Calculated properties

LDA gives Al4S4TeSe (Imm2, orthorhombic) a static dielectric constant of 8.